| compound | symmetry | functional | volume [Å³/atom] |
|---|---|---|---|
| Sr4Ni2O11As2 | R-3m, #166 | r²SCAN | 13.2 |